Simulation summary

According to OFR2, MnCo2 [#227] (remark: doubtful: it includes the strain energy of another functional's geometry) has a ΔEf of 0.03 eV per atom.

According to HSE06 hybrid DFT, HfZrFeNi [#38] (remark: doubtful: it includes the strain energy of another functional's geometry) has a ΔEf of 0.02 eV per atom.

At the DFT (PBEsol) level, Pd2NiPtSi2 [#25] ((3,3) superlattice) shows a ΔEf of -0.70 eV per atom.

According to HSE06 hybrid DFT, ScGaNb2O8 [#3] ((1,1) superlattice) has a ΔEf of -2.87 eV per atom.

According to PET-MAD-S 1.6 (machine-learned potential), Ti3Ge [#223] has a ΔEf of -0.45 eV per atom.

According to r2SCAN meta-GGA, V2RuPt [#47] ((3,3) superlattice) has a ΔEf of -0.37 eV per atom.

According to MACE-MPA-0 (machine-learned potential), LaNb2Si2C [#123] has a ΔEf of -0.68 eV per atom.

At the BEEF-vdW level, ZrVTe4 [#164] ((1,1) superlattice) shows a ΔEf of -0.56 eV per atom.